{"formula": "In3GaN2As2", "sg": "Cm", "case": "neutral In vacancy (next to 1 N), 48-atom cell, from the pure elements", "xc": "optB88-vdW", "remark": "doubtful: it includes the strain energy of another functional's geometry", "formation enthalpy [eV]": 1.55}
{"formula": "tetragonal yttrium sulfide (Y8S7)", "sg": "I4/mmm", "case": "neutral yttrium monovacancy (VY) (site 1 of 3), 30-site supercell, μ_S at the S-rich limit", "xc": "SevenNet-l3i5 (machine-learned potential)", "formation enthalpy [eV]": -1.95}